With r²SCAN+rVV10, we obtain for the reaction Si-O + NH3 → Si-NH2 + H-O of one molecule with one Si-O bond in amorphous SiOₓ with x = 1.5 (modelled as Si44O66) (at one 1.63 Å bond picked for a low product, with the attacked Si bonded to 4 O, and the leaving O to 2 Si at an angle of 153° to the bond) (remark: this method missed its lab check on reaction energies; the glass is a bond-switching model) a ΔG of reaction at 25 °C, 1 bar per gas of 0.50 eV, a ΔG of reaction at 400 °C, 1 bar per gas of 1.09 eV and a ΔG of reaction at 900 °C, 1 bar per gas of 1.83 eV.

Calculations on Zr on Mg's site in MgO in Fm-3m (net spin 1 μB at charge +1 and 2 μB at charge 0) with HISS (remark: the carrier changes its orbital on the way; such barriers missed their lab check, and real ones can be far lower) yield an electron capture barrier from Marcus theory (initial charge state +1) of 0.00 eV.